| Crystal | Symmetry | Case | Theory | Remark | Result | experiment |
|---|---|---|---|---|---|---|
| S (sulphur) | Cmcm | at 1.5 gigapascals | r²SCAN | doubtful | hole effective mass (harmonic mean over directions) 0.710 m₀ | - |
| C4H12CuN2O6 | C2/c | - | vdW-DF-cx | - | largest local magnetic moment (spin contribution) 0.583 μB | - |
| NbMoSeTe3 | P-6m2 | -2.25% strain along the [1-100] axis, no transverse cell relaxation | rev-vdW-DF2 | - | density of states within about 0.4 eV of the Fermi energy 0.559 states/eV per atom; ΔE vs. the undeformed cell 4.617 meV/atom; uniaxial stress σ (positive in tension) -2.489 GPa | - |
| InCr4NiSe8 | F-43m | +2.25% uniaxial strain along [001], other dimensions held | BEEF-vdW | - | density of states within about 0.4 eV of the Fermi energy 0.486 states/eV per atom; spin polarization near the Fermi level -10.89 %; largest local magnetic moment (spin contribution) 3.058 μB | - |
| BaCaZnP2 | Cmc21 | - | SG4 | - | effective mass of electrons 0.31 m₀ | - |
| MnNiGa | P6_3/mmc | - | LDA | - | formation enthalpy -0.2 eV atom⁻¹ | - |
| TiCu6Al6 | Immm | - | PBEsol | - | density of states within about 0.4 eV of the Fermi energy 0.329 states/eV per atom | - |
| Mn3Ge | Pm-3m | ++− spin pattern | r²SCAN+SOC | - | net magnetization 0.4 μB per atom | Mn3Ge (D0_22, I4/mmm): saturation moment per atom = 0.23 μB (298 K, composition Mn3.4Ge) |
| V2Pd2GeSi | Pmc2_1 | same cell size and shape as Ta2Pd2GeSi | HSEsol | - | net magnetization 0.6 μB per atom | - |
| Ga2AlB2P5 | R3m | - | PBEsol | - | formation enthalpy -0.2 eV atom⁻¹ | - |
| SnC (tin carbide) | P6_3mc | -1.6% uniaxial deformation along [11-20] | LDA | - | effective mass of electrons 0.10 m₀ | - |
| CaYPTe | R3m | - | AM05+U | - | mean atomic volume 26 A^3/atom | - |
| Sr2Ca2Sb2S | I4/mmm | - | TPSSh | - | computed VBM–CBM gap 1.3 eV | - |
| IrRh2Pt12 | I4/m | at 10 GPa | r²SCAN | - | mean atomic volume 15 A^3/atom | - |
| Sn2PtTe6 | P-3m1 | - | rev-vdW-DF2 | - | density of states within about 0.2 eV of the Fermi energy 0.535 states/eV per atom; isotropic shear modulus μ (Hill approximation) 14.43 GPa; E_VRH 39.60 GPa; stiffness matrix element C11 88.28 GPa; stiffness matrix element C12 35.82 GPa; stiffness matrix element C13 40.12 GPa | - |
| Mg2Cu3SbO6 | R-3c | biaxially strained by -2.4% in the (10-10) plane | TASK | - | computed VBM–CBM gap 2.1 eV | - |